Calculated properties

Compound & Symmetry & Theory & DOS near E$_{F}$ (about ±0.2 eV) [states/eV per atom] \\
\hline
CdCu$_{3}$Mg$_{2}$Y$_{3}$ & Amm2, no. 38 & MS-PBEl & 0.776 \\